Computed values

crystal	symmetry	system	method	electron affinity [eV]
LaSF	P-6m2	(11-20) surface, 4.1 Å film	HSE06	4.75
CaBi2O4(010) surface	No. 12	8.8 Å film	HSE06	2.31
CaBi2O6(11-20) surface	No. 162	8.3 Å film	LDA	6.58
RbReO4(001) surface	No. 88	13.0 Å film	HSE06	2.72